Computed values

Mg3Sn [Pm-3m] by LDA (remark: doubtful: it includes the strain energy of another functional's geometry) → formation energy -0.16 eV/atom